Simulation summary

compound  case  theory  remark  result
Nb at the Σ3 (112)[1-10] symmetric tilt grain boundary in fcc Cu  one solute atom per 0.63 nm²  r2SCAN  only its sign was checked against measurements  Rice-Wang change in the work of separation per solute atom (negative if embrittling) (solute left where the cleavage finds it) 0.42 eV; change in the work of separation per area (solute left where the cleavage finds it) 0.11 J/m²
Ge at a Σ = 7 (321)[-111] symmetric tilt boundary in BCC Mo  solute concentration at the boundary of 1 atom/0.93 nm²  PBEsol  only its sign in r2SCAN was checked against measurements  Rice-Wang change in the work of separation per solute atom (negative if embrittling) (solute at its most stable site on either fracture surface) -1.13 eV